Calculated properties

compound  case  theory  remark  minimum interatomic distance between O of the adsorbed molecule and Hf of the substrate surface [Å]  minimum interatomic distance between Hf of the adsorbed molecule and O of the substrate surface [Å]  minimum interatomic distance between C of the adsorbed molecule and Hf of the substrate surface [Å]  largest Hf-C bond stretch on adsorption [%]  adsorbate net charge from Bader analysis [e]
bare a-HfO<sub>2</sub>  methoxo(methyl)bis(methylcyclopentadienyl)hafnium adsorbed, 1.19 nm² cell  r²SCAN+rVV10  crowded by its periodic images; one patch of a glass that a learned potential made; the adsorbed molecule has a nearly broken bond  2.02  2.14  2.52  57  0.06